Computed values

| Crystal | Symmetry | Case | Functional | Remark | Result |
|---|---|---|---|---|---|
| strontium chromate(001) slab | I41/a, tetragonal | 6.1 Å thick film | HSE06 | - | electron affinity (EA) 3.86 eV |
| Bi5S7 (bismuth sulfide) | C2/m, monoclinic | neutral Bi-site vacancy (VBi) (site 1 of 3), 36-atom supercell | r²SCAN | - | avg. 1NN radial relaxation around the defect (+ outward, − inward) -0.060 Å; maximum atomic displacement in the host lattice 0.327 Å |
| SrAg2GaGe (strontium silver gallium germanide) | I4mm, tetragonal | - | PBEsol | - | N(E) within ~0.4 eV of E_F 0.402 states/eV per atom |
| Zr3Fe2Si3 (zirconium iron silicide) | Cmcm, orthorhombic | Sn substitutional on Si (SnSi) (next to 2 Fe and 7 Zr), 1 in every 18 substituted | LDA | doubtful: it includes the strain energy of another functional's geometry | substitution energy 1.24 eV |
| CaCu2S4Si | I-42m, tetragonal | neutral Si-site vacancy (VSi), pure-element reservoirs, 32-atom supercell | PBEsol | doubtful | formation energy E_f 4.65 eV |
| YCuS2 | P3m1 | (11-20) surface, 3.9 Å film | GW (G0W0@PBE) | - | calculated band gap 3.65 eV |
| platinum(II,IV) oxide(111) slab | Pm-3n, cubic | 6.4 Å thick film | PBEsol | - | N(E) within ~0.2 eV of E_F 0.828 states/eV per atom |
| CuBiO3 | P21/c | (001) surface, 16.7 Å film | HSE06 | - | surface energy per unit area 0.27 J/m^2 |
| Zn6SnO8 (zinc tin oxide) | Fm-3m, cubic | - | r²SCAN | - | heat of formation -1.57 eV per atom |
| Hf4Zr2TiN7 | R3m | C substituting for N (site 4 of 7), 14.3% C | r²SCAN | doubtful | lattice constant c 54.67 Å |
| WSTe | - | sheet | HISS | - | electron affinity (EA) 3.58 eV |
| BP6Pt3Si8 | P1, triclinic | dopants far apart | r²SCAN | - | lattice parameter a 8.346 Å; unit cell dimension b 9.074 Å; lattice constant c 9.507 Å; minimum B–B separation 4.311 Å |
| Rh2NiInB (rhodium nickel indium boride) | P4/mmm, tetragonal | neutral In on the Rh site (InRh), 30-atom supercell | TM | - | N(E) within ~0.4 eV of E_F 0.435 states/eV per atom |
| intermetallic ZrNiCuAl | P-3m1, trigonal | Ga substitutional on Al (GaAl) (next to 6 Ni), 1 in every 8 substituted | HSE06 | - | N(E) within ~0.4 eV of E_F 0.395 states/eV per atom |
| Pd6SnTe2 (palladium tin telluride) | P-62m, hexagonal | (10-10) face, 19.3 Å thick film | LDA | - | vacuum work function 4.76 eV |
| boron nitride | P-6m2, hexagonal | neutral N-site vacancy (VN) (site 1 of 2), 48-atom supercell | rVV10 | - | total spin magnetic moment of the cell 1 μB; largest single-site spin moment (m_max) 0.048 μB |
| Ti2TaSb (titanium tantalum antimonide) | P4/mmm, tetragonal | (110) face, 9.7 Å thick film | SOGGA | - | N(E) within ~0.2 eV of E_F 0.933 states/eV per atom |
| intermetallic Ti4Pt5Zn | P4/mmm, tetragonal | - | vdW-DF2 | doubtful: it includes the strain energy of another functional's geometry | heat of formation -0.71 eV per atom |
| RuB | Immm | (010) surface, 9.8 Å film | HSE06 | - | N(E) within ~0.2 eV of E_F 0.280 states/eV per atom |
| Al8Ge (aluminum germanide) | I4/mmm, tetragonal | Zn substitutional on Al (ZnAl) (next to 11 Al and 1 Ge), 1 in every 24 substituted | PET-OMat-S (machine-learned potential) | - | substitution energy 0.11 eV |
| HfNbTi3C5 (hafnium niobium titanium carbide) | R3m, rhombohedral | Ta substitutional on Ti (TaTi) (site 3 of 3), 1 in every 12 substituted | PBEsol | - | substitution energy 0.20 eV |
| BrClZr | - | neutral Cl on the Br site (ClBr) in a sheet, 36-atom supercell | r2SCAN+rVV10+SOC | doubtful | ionization potential (IP) 4.18 eV |
| ordered Hf0.875Zr0.125Si | Cm, monoclinic | - | r²SCAN | - | mean nearest-neighbour (NN) distance of hafnium for a coordination number of 7 2.749 Å; mean nearest-neighbour (NN) distance of zirconium for a coordination number of 7 2.758 Å |
| La3TiAl2O9 (lanthanum titanium aluminum oxide) | Cmmm, orthorhombic | neutral Al-site vacancy (VAl), 30-atom supercell | HSEsol | - | total spin magnetic moment of the cell 1 μB; largest single-site spin moment (m_max) 0.640 μB |
| ordered In0.8Ga0.2As0.8Sb0.2 | Imm2, orthorhombic | - | r²SCAN | - | lattice parameter a 4.326 Å; unit cell dimension b 4.329 Å; lattice constant c 30.52 Å |
| intermetallic La2Cu4AlSn3 | C222, orthorhombic | - | r²SCAN | - | lattice parameter a 6.204 Å; unit cell dimension b 6.207 Å; lattice constant c 10.73 Å |
| intermetallic Y2PtGa2(010) slab | C2/m, monoclinic | 4.3 Å thick film | r2SCAN+D3(BJ) | - | surface energy per unit area 1.69 J/m^2 |
| Hg2Zn3Se3Te2 | Cm | Mg substituting for Zn (site 1 of 3), 1 in 9 | HSE12 | - | calculated largest spacing between adjacent energy levels near the Fermi level 1.127 eV; calculated HOMO-LUMO gap 1.127 eV |
| intermetallic RuCoCu2(110) slab | P4/mmm, tetragonal | 8.8 Å thick film | PBEsol | - | surface energy per unit area 2.33 J/m^2 |
| intermetallic V2Ru3 | I4/mmm, tetragonal | Mn substitutional on vanadium (Mn_V), 1 in every 10 substituted | HSE06 | - | substitution energy 0.57 eV |
| ZrPd2Si2 | I4/mmm | - | HSE06 | - | N(E) within ~0.4 eV of E_F 0.388 states/eV per atom |
| intermetallic Ba3Ga2(110) slab | C2/c, monoclinic | 6.1 Å thick film | rev-vdW-DF2 | - | vacuum work function 2.16 eV |